Simulation summary

DFT-PBEsol run on W (Im-3m), ordered alloy with Ir on 1 of 16 W sites, neutral W15Ir cell of symmetry Pm-3m, in tension along [100], other stresses relaxed (remark: not checked against measurements; earlier instabilities weren't tested) finished: ideal tensile strength (first peak of the true stress) = 23.1 GPa, engineering tensile strain at the peak stress = 11.4 %, change in the ideal tensile strength from the pure host's = -22.7 %
DFT-PBEsol run on Mo (Im-3m), ordered alloy with Ru substituting for 1 of 16 Mo atoms, neutral Mo15Ru supercell, space group Pm-3m, uniaxial tension along [100], transverse stresses relaxed (remark: not checked against measurements; earlier instabilities weren't tested) finished: ideal tensile strength (first peak of the true stress) = 26.0 GPa, engineering tensile strain at the peak stress = 11.2 %, change in the ideal tensile strength from the pure host's = -13.7 %
RPBE run on ZnCu (Pm-3m), under [100] uniaxial tensile stress (remark: the same calculation in r2SCAN missed its lab check; so low a stress is rough, and there may be a later peak) finished: ideal tensile strength (first peak of the true stress) = 0.46 GPa
DFT-PBEsol run on Cu (Fm-3m), ordered alloy with P substituting for 1 of 16 Cu atoms, charge-neutral Cu15P supercell (Im-3m) under uniaxial tensile stress along [110] (remark: not checked against measurements; earlier instabilities weren't tested) finished: ideal tensile strength (first peak of the true stress) = 4.72 GPa, engineering tensile strain at the peak stress = 7.5 %, change in the ideal tensile strength from the pure host's = -16.9 %
RPBE run on Ag3Sn (Pmmn), D0a structure, axes b < c < a, in tension along [100], other stresses relaxed (remark: the same calculation in r2SCAN missed its lab check) finished: ideal tensile strength (first peak of the true stress) = 2.12 GPa
DFT-PBEsol run on NiAl (Pm-3m), in tension along [221], other stresses relaxed (remark: the same calculation in r2SCAN missed its lab check; in r2SCAN an instability sets in before the peak) finished: ideal tensile strength (first peak of the true stress) = 23.0 GPa
HSE06 on r2SCAN geometries run on AlSb (F-43m), under [100] uniaxial tensile stress (remark: the same calculation in r2SCAN missed its lab check) finished: ideal tensile strength (estimated at r2SCAN's peak strain) = 18.0 GPa
DFT-PBEsol run on InP (F-43m), ordered alloy with C substituting for 1 of 8 In atoms, R3m In7CP8 cell, zero net charge, [111] tensile loading, transverse and shear stresses relaxed (remark: not checked against measurements; may be of another magnetic state; the cell distorts with no load, and only one orientation of that was followed; earlier instabilities weren't tested) finished: ideal tensile strength (first peak of the true stress) = 9.02 GPa, engineering tensile strain at the peak stress = 17.5 %, change in the ideal tensile strength from the pure host's = -28.0 %
optB88-vdW run on BN (P63/mmc), layered hexagonal structure, in tension along [2-1-10], other stresses relaxed (remark: the same calculation in r2SCAN+rVV10 missed its lab check; in r2SCAN+rVV10 an instability sets in before the peak) finished: ideal tensile strength (first peak of the true stress) = 107.5 GPa
HSE06 on r2SCAN geometries run on GaAs (F-43m), ordered alloy with Sn substituting for 1 of 8 Ga atoms, F-43m Ga7SnAs8 cell, zero net charge, [111] tensile loading, transverse and shear stresses relaxed (remark: not checked against measurements; earlier instabilities weren't tested) finished: ideal tensile strength (estimated at r2SCAN's peak strain) = 11.0 GPa
DFT (r2SCAN) run on InN (P63mc), wurtzite structure, in tension along [10-10], other stresses relaxed (remark: this method missed its lab check) finished: ideal tensile strength (first peak of the true stress) = 23.6 GPa, ratio of the ideal strength to the Young's modulus = 0.149
RPBE run on Ru (P63/mmc), under [2-1-13] uniaxial tensile stress (remark: the same calculation in r2SCAN missed its lab check; in r2SCAN an instability sets in before the peak) finished: ideal tensile strength (first peak of the true stress) = 28.5 GPa